DFT results

Q: What does DFT (r2SCAN) give for an O atom (bonded to 4 Zn; 3.16 Å from the defect) at an O vacancy (charge 0; the missing O was bonded to 1 Ga and 3 Zn; nearest metals Ga at 1.6 Å, Zn at 1.6 Å, Zn at 1.9 Å, Zn at 2.5 Å and Zn at 3.3 Å) in a-In–Ga–Zn–O with cation ratio In:Ga:Zn = 1:3:6 (remark: not checked against measurements; a learned potential made the glass; with the core hole its sign may differ)?
A: The O 1s binding energy shift in the initial-state approximation, relative to the O mean in the pristine film is -0.17 eV and the initial-state O 1s core-level binding energy shift relative to the same atom in the defect-free structure is 0.14 eV.

Q: What does DFT (r2SCAN) give for an O atom (bonded to 2 In and 2 Zn; 3.76 Å from the defect) at an O vacancy (charge 0; the missing O was bonded to 1 In and 3 Zn; nearest metals In at 1.5 Å, Zn at 1.7 Å, Zn at 2.4 Å, Zn at 2.4 Å and In at 3.4 Å) in amorphous In-Zn-O with In:Zn = 1:1 (remark: not checked against measurements; a learned potential made the glass; with the core hole its sign may differ)?
A: The O 1s binding energy shift in the initial-state approximation, relative to the O mean in the pristine film is 0.03 eV and the initial-state O 1s core-level binding energy shift relative to the same atom in the defect-free structure is -0.06 eV.